Simulation summary

hexagonal ordered Ti2Ga0.5In0.5 (space group P-6m2)
functional: DFT (PBEsol)
bulk modulus: 122 GPa

orthorhombic Hf2SnVO8 (space group Cmm2)
functional: PET-OMat-S (machine-learned potential)
bulk modulus: 201 GPa

SrPdAuSi2 (space group I-4m2)
functional: MACE-MPA-0 (machine-learned potential)
bulk modulus: 87 GPa

Sc6SbAs2Se3 (space group C2/m)
functional: hybrid DFT (HSE06)
bulk modulus: 88 GPa

tetragonal Cs5CuO2Te (space group P4/mmm)
functional: DFT (PBEsol)
bulk modulus: 20 GPa

rhombohedral BaCuZnGa (space group R3m)
functional: SevenNet-0 (machine-learned potential)
bulk modulus: 45 GPa

orthorhombic La2Ag2Al (space group Immm)
functional: SevenNet-0 (machine-learned potential)
bulk modulus: 53 GPa

orthorhombic SnGe2Pb2 (space group Imm2)
functional: PET-MAD-S 1.6 (machine-learned potential)
bulk modulus: 43 GPa

Sn6SiO8 (space group F-43m)
functional: DFT (PBEsol)
bulk modulus: 43 GPa

orthorhombic Pb3ZnSSe3 (space group Amm2)
functional: DFT (PBEsol)
bulk modulus: 41 GPa

orthorhombic Y3SbS2 (space group Immm)
functional: DFT (PBEsol)
bulk modulus: 85 GPa

trigonal In5AlSb4As2 (space group P3m1)
functional: DFT (PBEsol)
bulk modulus: 47 GPa